{"formula": "NiMg2O3", "sg": "P-3m1", "xc": "HSE06", "lattice parameter along the a axis [Å]": 2.972, "lattice constant c [Å]": 7.221, "density [g/cm³]": 4.669, "mean distance to the closest neighbouring atom [Å]": 2.091, "min. internuclear distance [Å]": 2.087}
{"formula": "SiP2O7", "sg": "P21/c", "case": "In substitutional on Si, 1-in-4 replacement", "xc": "r2SCAN", "lattice parameter along the a axis [Å]": 4.407, "lattice parameter b [Å]": 7.291, "lattice constant c [Å]": 6.413, "⟨d⟩ from the doped site to its 6 NNs [Å]": 2.081, "per-atom volume change ΔV/V_0 [%]": 6.291}
{"formula": "VMnGaC", "sg": "P-3m1", "case": "Zn substituting for Mn, 1 in 8", "xc": "PBEsol", "lattice parameter along the a axis [Å]": 2.894, "lattice constant c [Å]": 12.49, "⟨d⟩ from the doped site to its 3 NNs [Å]": 2.136, "per-atom volume change ΔV/V_0 [%]": 0.701}
{"formula": "Ti2In2O7", "sg": "C2/m", "xc": "HSE06", "lattice parameter along the a axis [Å]": 6.471, "lattice parameter b [Å]": 9.080, "lattice constant c [Å]": 5.204, "density [g/cm³]": 4.834, "mean distance to the closest neighbouring atom [Å]": 1.877, "∠(a, c) of the conventional cell [degrees]": 100.7}
{"formula": "TiGeTe4", "sg": "Cmc21", "case": "Se substituting for Te (site 4 of 4), 1 in 24", "xc": "r²SCAN+D3(BJ)", "lattice parameter along the a axis [Å]": 3.893, "lattice parameter b [Å]": 15.98, "lattice constant c [Å]": 10.83, "⟨d⟩ from the doped site to its 3 NNs [Å]": 2.609, "per-atom volume change ΔV/V_0 [%]": -0.508}
{"formula": "Ru2WTa3", "case": "(101)-oriented slab, slab thickness ca. 9 Å, Miller indices {310} referred to the underlying cubic lattice", "xc": "PBEsol", "lattice parameter along the a axis [Å]": 3.175, "lattice parameter b [Å]": 9.949, "mean distance to the closest neighbouring atom [Å]": 2.619, "thickness d from the bottommost to the topmost atom [Å]": 7.646}
{"formula": "MnTiO4", "sg": "I-4m2", "case": "Fe substitutional on Mn, 1-in-5 replacement", "xc": "r2SCAN", "lattice parameter along the a axis [Å]": 3.765, "lattice constant c [Å]": 9.242, "⟨d⟩ from the doped site to its 6 NNs [Å]": 1.911, "per-atom volume change ΔV/V_0 [%]": 0.338}
{"formula": "Ga2PdPtCa", "sg": "I-4m2", "xc": "r2SCAN", "lattice parameter along the a axis [Å]": 4.205, "lattice constant c [Å]": 10.54}